Computed values

cassiterite (tin(IV) oxide), complex formed by a substitutional Al impurity at the Sn site and a substitutional Nb impurity at the Sn site, charge state 0 / r2SCAN meta-GGA (remark: such values missed their lab check, which had only other elements) / initial-state Sn 3d core-level binding energy shift relative to the pristine crystal for an atom 4.5 Å from the defect center -0.02 eV / initial-state Sn 3d core-level binding energy shift relative to the pristine crystal for an atom 4.6 Å from the defect center -0.09 eV / initial-state Sn 3d core-level binding energy shift relative to the pristine crystal for an atom 4.9 Å from the defect center 0.14 eV
alpha-tin(II) oxide, O vacancy, charge state 0 / r2SCAN meta-GGA (remark: such values missed their lab check, which had only other elements) / initial-state Sn 3d core-level shift (CLS) in binding energy vs. pristine bulk, mean over 4 atoms 2.2 Å from the defect centre 0.03 eV / initial-state Sn 3d core-level shift (CLS) in binding energy vs. pristine bulk, mean over 4 atoms 4.3 Å from the defect centre -0.01 eV